compound & space group & case & theory & result \\
\hline
Cl5 K2 Mo1 O1 & No. 107 & - & ωB97X & calculated bandgap energy 7.8 eV \\
Fe1 In3 & No. 136 & - & PET-OMat-S (machine-learned potential) & frequency of the lowest Γ-point optical mode (negative values denote imaginary frequencies) 43.74 cm-1 \\
Cu1 Ni3 & No. 59 & - & MS-B86bl & magnetic moment 0.4 μ_B/atom \\
Ge1 Ni3 Si1 Ti1 & No. 187 & at a pressure of 6 GPa & DFT (LDA) & DOS within ~0.2 eV of EF 0.698 states/eV per atom \\